DFT results

fluorite-type nickel disilicide, under biaxial strain of +1% in the (001) plane by r2SCAN meta-GGA → resistivity–mean free path product in the basal plane 13.78 10⁻¹⁶ Ω m², ρλ along the c-axis 14.67 10⁻¹⁶ Ω m², strain energy 1.244 meV per atom, mean in-plane stress (negative in compression) 1.631 GPa